Simulation summary

At the PBE+D3(BJ) level, a neutral Se vacancy (site 3 of 3) in In2Ga2SSe3 (P3m1) (32-atom cell, from the pure elements) shows a defect formation energy of 3.0 eV.
At the optB88-vdW level, a neutral Ag-on-Cu antisite in Cu3AgO2 (R-3m) (24-atom cell, from the pure elements) (remark: doubtful: it includes the strain energy of another functional's geometry) shows a defect formation energy of 0.7 eV.
According to r2SCAN+D3(BJ), a neutral P vacancy in AlIn3P3As (R3m) (32-atom cell, from the pure elements) (remark: doubtful: it includes the strain energy of another functional's geometry) has a defect formation energy of 3.3 eV.
According to PBE+D3, a neutral interstitial H atom in copper aluminum telluride (R-3m) (28-atom cell, from the pure elements) (remark: doubtful: it includes the strain energy of another functional's geometry) has a defect formation energy of 0.9 eV.
According to PET-OMat-S (machine-learned potential), a neutral Nb-on-Ru antisite in Ru4NbTaTi2 (P4/mmm) (32-atom cell, from the pure elements) has a defect formation energy of -0.1 eV.
At the PBE+D3(BJ) level, a neutral Br vacancy in Hf2N2ClBr (R3m) (24-atom cell, from the pure elements) shows a defect formation energy of 3.6 eV.
At the PET-OMat-S (machine-learned potential) level, a neutral Se-on-S antisite in Pt3S2Se4 (C2/m) (27-atom cell, from the pure elements) (remark: doubtful: it includes the strain energy of another functional's geometry) shows a defect formation energy of 0.0 eV.
At the r2SCAN meta-GGA level, a neutral interstitial O atom in Al2NP (R3m) (under -1.5% of biaxial strain in the (0001) plane (on the ordered crystal's own axes), 28-atom cell, from the pure elements) (remark: doubtful: it includes the strain energy of another functional's geometry) shows a defect formation energy of -2.4 eV.
According to MACE-MPA-0 (machine-learned potential), a neutral O vacancy (site 2 of 5) in MgZn4O5 (Cm) (30-atom cell, from the pure elements) has a defect formation energy of 4.7 eV.
At the r2SCAN+rVV10 level, a neutral Mo-on-Se antisite (site 1 of 7) in Mo2W2Se7Te (Cm) (24-atom cell, from the pure elements) shows a defect formation energy of 5.1 eV.
At the DFT (PBEsol) level, a neutral interstitial F atom in Al3GaAs4 (Amm2) (32-atom cell, from the pure elements) shows a defect formation energy of -2.3 eV.
According to DFT (PBE), the neutral Hf self-interstitial in TiZrHf2O8 (Pm) (24-atom cell, from the pure elements) has a defect formation energy of 2.7 eV.
At the PET-MAD-S 1.6 (machine-learned potential) level, a neutral B-on-Ru antisite in RuB2 (Pmmn) (24-atom cell, Ru-rich) shows a defect formation energy of 5.3 eV.
At the PET-OMat-S (machine-learned potential) level, a neutral C interstitial in V5Si3 (P63/mcm) (32-atom cell, V-rich) shows a defect formation energy of -2.4 eV.
At the DFT (PBE) level, a neutral Zr-on-Ti antisite in Ti2ZrPb3O9 (Cmm2) (30-atom cell, from the pure elements) shows a defect formation energy of -0.5 eV.
According to DFT (PBE), a neutral Ga vacancy in gallium(III) phosphide (32-atom cell, P-rich) (remark: doubtful: it includes the strain energy of another functional's geometry) has a defect formation energy of 3.4 eV.
At the PBE+D3(BJ) level, a neutral interstitial F atom in ZnCdO2 (P-4m2) (32-atom cell, from the pure elements) (remark: doubtful: it includes the strain energy of another functional's geometry) shows a defect formation energy of -0.5 eV.
According to optB86b-vdW, a neutral In vacancy in CuPt-type GaInAs2 (28-atom cell, from the pure elements) (remark: doubtful: it includes the strain energy of another functional's geometry) has a defect formation energy of 2.3 eV.
At the r2SCAN+rVV10 level, a neutral Se-on-Mo antisite in MoNbS2Se2 (P-6m2) (24-atom cell, from the pure elements) (remark: doubtful: it includes the strain energy of another functional's geometry) shows a defect formation energy of 5.5 eV.
According to r2SCAN meta-GGA, a neutral H interstitial in B2 RuAl (Pm-3m) (32-atom cell, Ru-rich) has a defect formation energy of 0.4 eV.
According to DFT (PBEsol), a neutral interstitial Li atom in Zr3HfO8 (Amm2) (24-atom cell, from the pure elements) has a defect formation energy of 1.7 eV.
At the r2SCAN meta-GGA level, the neutral Si self-interstitial in 6R-calcium disilicide (R-3m) (24-atom cell, Ca-rich) shows a defect formation energy of 3.2 eV.
According to PET-MAD-S 1.6 (machine-learned potential), a neutral C-on-N antisite in Hf4CN3 (Pm-3m) (32-atom cell, from the pure elements) has a defect formation energy of 1.3 eV.
According to DFT (PBEsol), a neutral interstitial Cu atom in GeSi5C6 (P3m1) (48-atom cell, from the pure elements) has a defect formation energy of 5.3 eV.